Calculated properties

- Y<sub>2</sub>PtZn<sub>3</sub> [Pmm2, #25], cadmium-for-zinc substitution (Cd<sub>Zn</sub>) (next to 2 Pt and 1 Zn), 1 out of 24: r²SCAN substitution energy 0.6 eV
- CsHSe [R3m, #160], neutral hydrogen vacancy (V<sub>H</sub>), relative to the pure elements, supercell of 36 atoms: r2SCAN+D3(BJ) (remark: doubtful: it includes the strain energy of another functional's geometry) defect formation energy 1.3 eV